{"formula": "Ti3V2Mn3", "sg": "#71", "xc": "r²SCAN", "density ρ [g/cm³]": 6.25, "energy above the convex hull of competing phases [meV per atom]": 45, "cohesive energy Ec [eV per atom]": 4.24, "DOS at EF [per eV per atom]": 0.77}
{"formula": "Mn3Co4Si", "sg": "#139", "xc": "r²SCAN", "density ρ [g/cm³]": 7.96, "energy above the convex hull of competing phases [meV per atom]": 40, "cohesive energy Ec [eV per atom]": 4.46, "DOS at EF [per eV per atom]": 0.54}
{"formula": "BaCaVO(PO4)2", "sg": "#14", "xc": "r2SCAN+U", "density ρ [g/cm³]": 3.95, "energy above the convex hull of competing phases [meV per atom]": -8}
{"formula": "Mg2ZnO3", "sg": "#71", "xc": "r²SCAN", "density ρ [g/cm³]": 4.75, "cohesive energy Ec [eV per atom]": 4.73}
{"formula": "La2C2F", "sg": "C2/m", "xc": "r2SCAN+rVV10", "density ρ [g/cm³]": 6.18, "energy above the convex hull of competing phases [meV per atom]": 8, "cohesive energy Ec [eV per atom]": 6.42, "DOS at EF [per eV per atom]": 0.33}
{"formula": "BaS2", "sg": "C2/c", "experiment": "density = 3.84 g/cm³ (YbS2 type, single crystal, X-ray density, X-ray diffraction)", "xc": "r²SCAN", "density ρ [g/cm³]": 3.74, "energy above the convex hull of competing phases [meV per atom]": -8, "cohesive energy Ec [eV per atom]": 4.32}
{"formula": "ruthenium tetraboride", "sg": "#59", "xc": "r²SCAN", "density ρ [g/cm³]": 5.93, "energy above the convex hull of competing phases [meV per atom]": 98, "cohesive energy Ec [eV per atom]": 6.28, "DOS at EF [per eV per atom]": 0.05}
{"formula": "LiTi2O4 spinel", "xc": "r²SCAN", "density ρ [g/cm³]": 3.75, "energy above the convex hull of competing phases [meV per atom]": -11, "cohesive energy Ec [eV per atom]": 6.29, "DOS at EF [per eV per atom]": 0.28}
{"formula": "TaVMo", "sg": "#74", "xc": "r²SCAN", "density ρ [g/cm³]": 11.40, "energy above the convex hull of competing phases [meV per atom]": 33, "cohesive energy Ec [eV per atom]": 6.24, "DOS at EF [per eV per atom]": 0.44}
{"formula": "CdGaSbS", "sg": "R3m", "xc": "r²SCAN", "density ρ [g/cm³]": 5.13, "energy above the convex hull of competing phases [meV per atom]": 13, "cohesive energy Ec [eV per atom]": 2.86}
{"formula": "Sr2MgH6", "sg": "#164", "xc": "r2SCAN+rVV10", "density ρ [g/cm³]": 3.18, "energy above the convex hull of competing phases [meV per atom]": -1, "cohesive energy Ec [eV per atom]": 2.76}
{"formula": "GdFeO3-type YVO3", "xc": "r2SCAN+rVV10", "density ρ [g/cm³]": 5.60, "energy above the convex hull of competing phases [meV per atom]": -53, "cohesive energy Ec [eV per atom]": 6.93}
{"formula": "ZrNiZn4", "sg": "#51", "xc": "r²SCAN", "density ρ [g/cm³]": 7.68, "energy above the convex hull of competing phases [meV per atom]": 25, "cohesive energy Ec [eV per atom]": 2.99, "DOS at EF [per eV per atom]": 0.47}
{"formula": "cubic tristrontium aluminate", "xc": "r2SCAN+rVV10", "density ρ [g/cm³]": 4.18, "energy above the convex hull of competing phases [meV per atom]": -10, "cohesive energy Ec [eV per atom]": 6.04}
{"formula": "CaCdTe2", "sg": "#122", "xc": "r2SCAN+rVV10", "density ρ [g/cm³]": 4.34, "energy above the convex hull of competing phases [meV per atom]": 192, "cohesive energy Ec [eV per atom]": 3.17}
{"formula": "Mn2VSbO6", "sg": "#62", "xc": "r2SCAN+U", "density ρ [g/cm³]": 4.44, "energy above the convex hull of competing phases [meV per atom]": 17}